Ac4TeSeS4 (P2/m), gap: HSE06, wavelength: 589, thickness: 500 / an independent-particle absorption spectrum with spin-orbit coupling (r2SCAN, with HSE06's shift) / calculated optical absorption edge minus bandgap (with SOC) 0.41 eV / refractive index at 589 nm including spin-orbit coupling 2.54 / optical birefringence at λ = 589 nm with spin-orbit interaction 0.038